Computed values

Crystal & Space group & Case & Method & Remark & Result \\
\hline
TiSi$_{2}$ & Fddd & Si-rich by 0.2 at.%, a < b < c & RPBE + dilute-defect thermodynamics & the same calculation in r2SCAN missed its lab check on diffusion in compounds; a lower path may exist & effective activation energy at 300 °C of diffusion by the divacancy, formation plus migration (along c) 4.68 eV \\
Re$_{2}$Al & I4/mmm & 0.2 at% Al above stoichiometry & PBEsol + dilute-defect thermodynamics & the same calculation in r2SCAN missed its lab check on diffusion in compounds; a lower path may exist & effective activation energy at 300 °C of diffusion by the divacancy, formation plus migration (in the basal plane) 8.24 eV; effective activation energy at 300 °C of diffusion by the Al interstitial, formation plus migration (in the basal plane) 6.62 eV; effective activation energy at 300 °C of diffusion by the Re interstitial, formation plus migration (in the basal plane) 9.44 eV \\
Al$_{2}$Ti & Cmmm & Al-rich by 0.2 at.%, lattice parameter a smaller than b & r2SCAN + dilute-defect thermodynamics & this method missed its lab check on diffusion in compounds; a lower path may exist; uses lower magnetic states in which it wasn't relaxed & effective activation energy at 300 °C of diffusion by the divacancy, formation plus migration (along b) 4.25 eV; effective activation energy at 300 °C of diffusion by the Ti interstitial, formation plus migration (along b) 7.36 eV \\
Al$_{3}$Ta & I4/mmm & tetragonal D0_22, Ta excess of 0.2 at.% & PBEsol + dilute-defect thermodynamics & the same calculation in r2SCAN missed its lab check on diffusion in compounds; a lower path may exist & effective activation energy at 300 °C of diffusion by the divacancy, formation plus migration (along c) 6.86 eV \\